Crystal & Space group & Functional & Formation energy [eV per atom] \\
\hline
WPdCu & Cmcm & PET-OMat-S (machine-learned potential) & 0.2 \\
NiPdAg$_4$ & Pmmm & HSE06 & 0.1 \\
K$_2$YO$_6$Cl & Fm-3m & PBEsol & -1.2 \\
Sr$_2$MnO$_3$ & Immm & optPBE-vdW & -2.6 \\